When sodium titanium nickel oxide (Na₄Ti₃NiO₈) (No. 166) is calculated with r²SCAN, the theoretical Eg sampled on the k-grid (possibly larger than the full-zone gap, set to 0 when less than 0.1 eV) is 0.00 eV. We ran GGA-PBE on iron zinc carbide (Fe₂Zn₂C) (No. 63) and found that its theoretical Eg sampled on the k-grid (possibly larger than the full-zone gap, set to 0 when less than 0.1 eV) is 0.00 eV. When Rb2VGe3O9 (P63/m) is calculated with PBE+U, the theoretical Eg sampled on the k-grid (possibly larger than the full-zone gap, set to 0 when less than 0.1 eV) is 1.73 eV. When Co₂₁B₆Sn₂ (No. 225) is calculated with GGA-PBE, the theoretical Eg sampled on the k-grid (possibly larger than the full-zone gap, set to 0 when less than 0.1 eV) is 0.00 eV. We ran PBE+U on GdNi3Al9 (R32) and found that its theoretical Eg sampled on the k-grid (possibly larger than the full-zone gap, set to 0 when less than 0.1 eV) is 0.00 eV. When Mn₂Se₃O₈ (No. 15) is calculated with r²SCAN, the theoretical Eg sampled on the k-grid (possibly larger than the full-zone gap, set to 0 when less than 0.1 eV) is 2.57 eV. When YCo₉Al₂ intermetallic (No. 141) is calculated with GGA-PBE, the theoretical Eg sampled on the k-grid (possibly larger than the full-zone gap, set to 0 when less than 0.1 eV) is 0.00 eV. When CdCrO3 (Pnma) is calculated with r²SCAN, the theoretical Eg sampled on the k-grid (possibly larger than the full-zone gap, set to 0 when less than 0.1 eV) is 0.36 eV. We ran GGA-PBE on lithium manganese germanide (Li₂MnGe₂) (No. 74) and found that its theoretical Eg sampled on the k-grid (possibly larger than the full-zone gap, set to 0 when less than 0.1 eV) is 0.00 eV. We ran r²SCAN on vanadium rhenium oxide (V₆ReO₁₂) (No. 148) and found that its theoretical Eg sampled on the k-grid (possibly larger than the full-zone gap, set to 0 when less than 0.1 eV) is 0.00 eV. When potassium iron oxide (K₂Fe₂O₃) (No. 199) is calculated with r²SCAN, the theoretical Eg sampled on the k-grid (possibly larger than the full-zone gap, set to 0 when less than 0.1 eV) is 1.76 eV. When K2Fe2As2O9 (P-1) is calculated with PBE+U, the theoretical Eg sampled on the k-grid (possibly larger than the full-zone gap, set to 0 when less than 0.1 eV) is 3.11 eV. We ran r²SCAN on potassium yttrium manganese oxide (K₃YMn₂O₆) (No. 58) and found that its theoretical Eg sampled on the k-grid (possibly larger than the full-zone gap, set to 0 when less than 0.1 eV) is 0.93 eV. When barium copper cobalt fluoride (BaCuCoF₇) (No. 5) is calculated with PBE+U, the theoretical Eg sampled on the k-grid (possibly larger than the full-zone gap, set to 0 when less than 0.1 eV) is 0.71 eV. We ran GGA-PBE on iron cobalt nickel boride (Fe₃Co₂NiB₂) (No. 4) and found that its theoretical Eg sampled on the k-grid (possibly larger than the full-zone gap, set to 0 when less than 0.1 eV) is 0.00 eV. When lanthanum vanadium nickel arsenide (La₂V₃Ni₉As₇) (No. 174) is calculated with GGA-PBE, the theoretical Eg sampled on the k-grid (possibly larger than the full-zone gap, set to 0 when less than 0.1 eV) is 0.00 eV. When W7Fe6B8 (P2/m) is calculated with GGA-PBE, the theoretical Eg sampled on the k-grid (possibly larger than the full-zone gap, set to 0 when less than 0.1 eV) is 0.00 eV. When GeMn₄O₇ (No. 173) is calculated with PBE+U, the theoretical Eg sampled on the k-grid (possibly larger than the full-zone gap, set to 0 when less than 0.1 eV) is 1.28 eV. We ran r²SCAN on barium vanadium oxide (BaV₃O₆) (No. 160) and found that its theoretical Eg sampled on the k-grid (possibly larger than the full-zone gap, set to 0 when less than 0.1 eV) is 0.00 eV. We ran PBE+U on europium indium fluoride (EuInF₅) (No. 19) and found that its theoretical Eg sampled on the k-grid (possibly larger than the full-zone gap, set to 0 when less than 0.1 eV) is 0.38 eV. When rubidium sodium vanadium fluoride (Rb₂NaV₃F₁₂) (No. 166) is calculated with r²SCAN, the theoretical Eg sampled on the k-grid (possibly larger than the full-zone gap, set to 0 when less than 0.1 eV) is 0.00 eV. When Dy3CoAlS7 (P63) is calculated with GGA-PBE (remark: 4f levels left out), the theoretical Eg sampled on the k-grid (possibly larger than the full-zone gap, set to 0 when less than 0.1 eV) is 0.00 eV. We ran PBE+U on NaCoTi3O8 (Cm) and found that its theoretical Eg sampled on the k-grid (possibly larger than the full-zone gap, set to 0 when less than 0.1 eV) is 1.56 eV. When Nd4Fe3B6 (R-3m) is calculated with GGA-PBE (remark: 4f levels left out), the theoretical Eg sampled on the k-grid (possibly larger than the full-zone gap, set to 0 when less than 0.1 eV) is 0.00 eV. When rubidium cobalt niobium oxide (Rb₃Co₂Nb₃O₁₂) (No. 189) is calculated with PBE+U, the theoretical Eg sampled on the k-grid (possibly larger than the full-zone gap, set to 0 when less than 0.1 eV) is 1.64 eV. We ran r²SCAN on Sr₄Co₆SeO₁₆ (No. 42) and found that its theoretical Eg sampled on the k-grid (possibly larger than the full-zone gap, set to 0 when less than 0.1 eV) is 0.00 eV. We ran r²SCAN on K₃VGe₂O₇ (No. 194) and found that its theoretical Eg sampled on the k-grid (possibly larger than the full-zone gap, set to 0 when less than 0.1 eV) is 0.00 eV. We ran PBE+U on rubidium potassium vanadium oxide (RbK₂VO₃) (No. 198) and found that its theoretical Eg sampled on the k-grid (possibly larger than the full-zone gap, set to 0 when less than 0.1 eV) is 1.67 eV. We ran PBE+U on manganese cobalt silver oxide (Mn₃CoAg₃O₈) (No. 2) and found that its theoretical Eg sampled on the k-grid (possibly larger than the full-zone gap, set to 0 when less than 0.1 eV) is 0.00 eV. When Fe₃CoSb₈O₁₆ (No. 21) is calculated with r²SCAN, the theoretical Eg sampled on the k-grid (possibly larger than the full-zone gap, set to 0 when less than 0.1 eV) is 0.21 eV. When HoFeGe (Pnma) is calculated with GGA-PBE (remark: 4f levels left out), the theoretical Eg sampled on the k-grid (possibly larger than the full-zone gap, set to 0 when less than 0.1 eV) is 0.00 eV. When Y6Co2In (Immm) is calculated with GGA-PBE, the theoretical Eg sampled on the k-grid (possibly larger than the full-zone gap, set to 0 when less than 0.1 eV) is 0.00 eV.